Calculations on Pt on Si's site at the Frank partial of interstitial type in Si (Fd-3m) (Burgers vector 1/3⟨111⟩, line along ⟨110⟩, fault plane (111), core structure: 5/7 ring, with every atom fourfold, one defect per 15.4 Å of line) with r2SCAN (remark: not checked against measurements) yield a transition level above the bulk valence band (+1/0, in the bulk) of 0.25 eV and a transition level above the bulk valence band (0/-1, in the bulk) of 0.66 eV.
With HSE06 on r²SCAN geometries, we obtain for the Ga vacancy at the Ga core of the 30° Shockley partial in GaAs (F-43m) (Burgers vector 1/6⟨112⟩, line along ⟨110⟩, glide plane (111), core structure: glide set, with its core atoms paired along the line, one defect per 16.0 Å of line) (remark: not checked against measurements; includes the potential of a charged line, which depends on the cell) a transition level above the bulk valence band (+1/-1, at the core) of 0.65 eV.
Calculations on interstitial silicon at the basal 30° Shockley partial with an carbon core in SiC (No. 186) (4H polytype, Burgers vector 1/3⟨1-100⟩, line along ⟨11-20⟩, glide plane (0001), core structure: glide set, with its core atoms paired along the line, one defect per 12.3 Å of line) with r2SCAN (remark: not checked against measurements) yield a transition level above the bulk valence band (+2/+1, at the core) of 0.77 eV, a transition level above the bulk valence band (+1/0, at the core) of 1.16 eV, a transition level above the bulk valence band (+3/+2, in the bulk) of 0.53 eV and a transition level above the bulk valence band (+2/0, in the bulk) of 1.80 eV.
With r2SCAN, we obtain for nickel on the gallium sublattice at a threading mixed dislocation with b = 1/3⟨11-23⟩ in GaN (No. 186) (b = (1/3)⟨11-23⟩, u = [0001], gliding on (1-100), lowest-energy core of those found, linear defect density 1/(10.4 Å)) (remark: not checked against measurements) a transition level above the bulk valence band (0/-1, at the core) of 1.47 eV and a transition level above the bulk valence band (0/-1, in the bulk) of 1.51 eV.